DFT results

crystal & symmetry & case & method & remark & result \\
\hline
monoclinic HfO$_2$ & No. 14 & complex formed by a Si-for-Hf substitution and a Nb-for-Hf substitution, charge -1, spin 1, about C1 symmetry, nucleus: Hf with 7 O at 2.04 to 2.26 Å, 3.57 Å from the atom with the most spin & r²SCAN on HSE06 geometries & - & net spin on the atom (in its Voronoi cell) 0.005 electrons \\
4H-CSi & - & complex formed by a F interstitial defect and an Al-for-Si substitution, 4H polytype, charge -1, spin 1/2, on the hexagonal site of Si, about C1 symmetry, nucleus: Si with 4 C at 1.83 to 1.89 Å, 1.83 Å from the atom with the most spin, mean of 2 alike & HSE06 & this charge is never the stable one & net spin on the atom (in its Voronoi cell) 0.011 electrons; net s spin on the atom (in its PAW sphere) -0.003 electrons; net p spin on the atom (in its PAW sphere) -0.006 electrons; net d spin on the atom (in its PAW sphere) 0.013 electrons \\
ordered Hf$_{0.5}$Zr$_{0.5}$O$_2$ & No. 7 & complex formed by a Ti-for-Hf substitution and an Al-for-Hf substitution, polar orthorhombic phase, Hf and Zr in alternate (001) planes, charge -2, spin 1/2, about C1 symmetry, nucleus: Zr with 7 O at 2.05 to 2.24 Å, 3.39 Å from the atom with the most spin & PBEsol on HSE06 geometries & - & net spin on the atom (in its Voronoi cell) 0.013 electrons \\